According to r²SCAN+SOC, the Fe-Pd compound FePd₅ in P6̄2m has a magnetic anisotropy energy density of -0.89 MJ/m³ and an anisotropy energy E_ani of -0.49 meV per magnetic atom.
According to r²SCAN with HSE06 band edges, V on Li's site in Cs3LiTi7O16 in P1 (remark: further charges may be stable) has a (0/+) level's depth below the conduction band minimum of 0.05 eV.